Simulation summary

Task: estimate the golden rule with model ε(q) on k·p from HSE with spin-orbit coupling, exact exchange interpolated by composition result for the In2PSb system under study.
Answer: log10(direct Auger coefficient Cn) -26.57 cm⁶/s and log₁₀ Cp (direct Auger) -26.04 cm⁶/s